DFT results

[G0W0 from r2SCAN (with r2SCAN's spin-orbit coupling added)] LaCsS2 (R-3m): calculated energy difference between the lowest direct and fundamental quasiparticle gaps (G₀W₀ including spin–orbit coupling) = 0.27 eV
[G0W0 from r2SCAN (with r2SCAN's spin-orbit coupling added)] IrSi3P3 (Cm): calculated energy difference between the lowest direct and fundamental quasiparticle gaps (G₀W₀ including spin–orbit coupling) = 0.58 eV
[G0W0 from r2SCAN (with r2SCAN's spin-orbit coupling added)] KBiSe2 (R-3m): calculated energy difference between the lowest direct and fundamental quasiparticle gaps (G₀W₀ including spin–orbit coupling) = 0.31 eV